We ran r2SCAN meta-GGA on orthorhombic Ac3GeSe2 (#71) and found that its volume is 33.0 Å3/atom.